Computed values

| crystal | symmetry | system | functional | remark | result |
|---|---|---|---|---|---|
| CrWPt8Pd2 | Fmmm | - | DFT-r2SCAN | - | avg. distance from Cr to its 12 NNs 2.752 Å |
| MgMn3Se3Te | P3m1 | - | DFT-PBEsol | not the ground state | lowest zone-center optical phonon frequency (negative if imaginary) 30.30 1/cm |
| RbGeH2 | C2 | - | N12-SX | - | computed min. direct gap 2.812 eV; harmonic average of the effective mass of holes over crystal directions 1.898 m0 |
| CsRbTl2Hg2S4 | P2 | - | DFT-PBEsol | doubtful: the cell and its end members may not have kept one structure | ΔH_mix relative to CsTlHgS2 (P2/c) and RbTlHgS2 (P2/c) 1.054 meV per atom |
| W5Ag | Cmmm | (001)-plane biaxial strain: +2% | DFT-r2SCAN | - | density of states N(E) averaged over approximately EF ± 0.2 eV 0.834 states/eV per atom; strain energy Es 17.43 meV per atom; mean in-plane normal stress in the tension-positive convention 8.095 GPa |
| Zn3PtSn8 | Pm-3m | - | DFT (LDA) | - | volume 23.0 Å³ per atom |
| CsKZnSiTe4 | I222 | - | DFT-r2SCAN | - | electron band mass 0.40 m0 |
| BeHgGeS4 | I-4 | - | HISS | - | computed Eg 3.25 eV |
| HfV2Rh9 | P-3m1 | +1.6% biaxial strain in the (0001) plane, other dimensions held | MACE-MPA-0 (machine-learned potential) | without LO-TO splitting | maximum zone-center phonon frequency (no LO-TO splitting) 217 1/cm |
| LaMo2Ga2C | P4/mmm | same cell size and shape as LaMo2Si2C | DFT-r2SCAN | - | lowest zone-center optical phonon frequency (negative if imaginary) 133.2 1/cm |
| TiSi2C3 | P3m1 | at 5 gigapascals | evGW0@r2SCAN | - | computed min. direct gap 1.988 eV |
| ZrIrCu | Cmcm | at 20 GPa | AM05 | - | density of states N(E) averaged over approximately EF ± 0.2 eV 0.548 states/eV per atom |
| Sc2Rh2TeS | P-4m2 | - | DFT-r2SCAN | - | volume 19.0 Å³ per atom |
| N3Cl | Cmc21 | - | HSE06+D3(BJ) | - | computed min. direct gap 3.883 eV |
| La2TaNb3Au4 | C222 | - | DFT-HSE06 | - | density of states N(E) averaged over approximately EF ± 0.2 eV 1.009 states/eV per atom |
| In3GaTe2SeS | Cm | +4.5% shear strain between [001] and [010] | r2SCAN+D3(BJ) | - | average nearest-neighbor distance 2.590 Å; d_min(Te–first shell) 2.665 Å; largest Te–ligand distance in the first coordination shell 2.837 Å |
| In5GaN6 | C222 | - | DFT-r2SCAN | - | enthalpy of formation -0.16 eV per atom |
| HgInAsSe | Cm | - | DFT-r2SCAN | - | computed Eg 0.00 eV |
| Si4GeC3 | P-43m | (001)-plane biaxial strain: -0.8% | DFT-PBEsol | - | density of states N(E) averaged over approximately EF ± 0.2 eV 0.137 states/eV per atom; strain energy Es 1.469 meV per atom; mean in-plane normal stress in the tension-positive convention -2.398 GPa |
| MgLu2GeO6 | R3 | +1.2% biaxial strain in the (0001) plane | DFT-r2SCAN | - | computed Eg 4.73 eV |
| Ca2AgAu3In2 | P-4m2 | - | DFT-HSE06 | doubtful: the cells may differ in a second way, such as a distortion that only some of them made, so their differences needn't come from the stated change | highest Γ-point phonon frequency of the simulation cell 202.8 1/cm |
| Zr3S2Se4 | P-3m1 | (0001)-plane biaxial strain: -1% | r2SCAN+rVV10 | - | volume 24.3 Å³ per atom |
| Cu2CdSiS4 | Pmn21 | -0.75% uniaxial strain along [010] | DFT-PBEsol | without LO-TO splitting | maximum zone-center phonon frequency (no LO-TO splitting) 513 1/cm |
| LiScNiSi | F-43m | under biaxial strain of +2.4% in the (001) plane, other dimensions fixed | BLYP | - | strain energy Es 11.22 meV per atom; mean in-plane normal stress in the tension-positive convention 5.182 GPa |
| LaAgInGa2 | Imm2 | - | DFT-r2SCAN | - | electron-phonon coupling constant λ 0.293; average distance an electron travels between collisions at 300 K 11.94 nm |
| Ta4Zr2C3 | P31m | - | DFT-r2SCAN | - | volume 14.8 Å³ per atom |
| Ba2Al7Si | P-4m2 | - | DFT-r2SCAN | - | density of states N(E) averaged over approximately EF ± 0.2 eV 0.197 states/eV per atom |
| SrCaMgS3 | C2/c | - | DFT-PBEsol | - | lowest zone-center optical phonon frequency (negative if imaginary) -29.55 1/cm; one-third of the trace of the high-frequency dielectric tensor 5.292; direction-averaged n(0) 2.300 |
| TlAsF6 | R-3 | +3% biaxial strain in the (11-20) plane | WC | - | computed Eg 4.92 eV |
| Cd2ZnSe2Te | I-4m2 | - | DFT-HSE06 | - | length of lattice vector a 4.329 Å; unit cell dimension c 18.48 Å; calculated density 5.522 g/cc; average nearest-neighbor distance 2.615 Å; avg. distance from Se to its 4 NNs 2.593 Å |
| TaTi3S4Se4 | P3m1 | - | DFT (LDA) | - | density of states N(E) averaged over approximately EF ± 0.4 eV 0.597 states/eV per atom |
| RbLi2SbBr6 | R-3 | - | PET-MAD-S 1.6 (machine-learned potential) | - | second-order elastic constant C44 4.56 GPa; Poisson's ratio from the Hill-averaged bulk and shear moduli 0.291; longitudinal wave velocity of the polycrystalline aggregate 2.569 km/s; polycrystalline transverse sound velocity 1.394 km/s; Debye characteristic temperature from elastic data 142.4 K |